DFT results

## ordered Ga0.25Al0.75N [P3m1, No. 156], under uniaxial strain of +2.4% in the [0001] direction, other dimensions fixed
HSE06+BSE results
RI at 589 nm (incl. excitons): 2.252

## zinc-blende boron nitride, biaxially strained by -0.5% in the (111) plane
HSE06+BSE results
RI at 589 nm (incl. excitons): 2.245
measured: unstrained BN (zincblende, F-43m): refractive index = 2.1 (300 K)

## barium peroxide [C2/m, No. 12], lattice parameters set to SrO2 values
HSE06+BSE results
RI at 589 nm (incl. excitons): 1.957
measured: unstrained BaO2 (I4/mmm): refractive index = 1.85 (at 589 nm, greatest principal value)

## Zn2Ga3AlO8 [R-3m]
HSE06+BSE results
RI at 589 nm (incl. excitons): 1.944

## ScInAlN3 [P3m1], -0.75% uniaxial strain along [1-100]
HSE06+BSE results
RI at 589 nm (incl. excitons): 2.840

## wurtzite beryllium sulfide [P6_3mc, No. 186]
HSE06+BSE results
RI at 589 nm (incl. excitons): 2.487

## MgHfN2 [R-3m]
HSE06+BSE results
RI at 589 nm (incl. excitons): 2.920

## Ba2ZrGeO6 [Fm-3m]
G0W0+BSE results
RI at 589 nm (incl. excitons): 2.183

## YInGe2O7 [C2, No. 5]
G0W0+BSE results
RI at 589 nm (incl. excitons): 1.831

## ilmenite-type zinc metasilicate [R-3, No. 148], ε_[1-100] = -2.25%, uniaxial
HSE06+BSE results
RI at 589 nm (incl. excitons): 1.923
measured: unstrained ZnSiO3 (amorphous): refractive index = 1.65 (at 589 nm)

## BaSiP2O8 [C2/m, No. 12], at 3 gigapascals
G0W0+BSE results
RI at 589 nm (incl. excitons): 1.691

## ordered Mg0.5Zn0.5O [P-3m1, No. 164], at 5 gigapascals
HSE06+BSE results
RI at 589 nm (incl. excitons): 1.938

## hexagonal yttrium oxide [P-3m1, No. 164], biaxially strained by +0.8% in the (0001) plane
HSE06+BSE results
RI at 589 nm (incl. excitons): 2.170
measured: unstrained Y2O3 (Ia-3): refractive index = 1.92 (at 589 nm)

## Sr2SiF8 [C2/m, No. 12], ε_[001] = +2%, uniaxial
HSE06+BSE results
RI at 589 nm (incl. excitons): 1.495

## Ag2TlPO4 [I-42m, No. 121]
HSE06+BSE results
RI at 589 nm (incl. excitons): 2.200

## orthorhombic beryllium silicon nitride, +1.6% biaxial (001) strain at constant perpendicular cell length
G0W0+BSE results
RI at 589 nm (incl. excitons): 2.122